Computed values

According to HSE, LiIBr2 [P6_3/mmc] has an atomic volume of 31.8 Å³ per atom.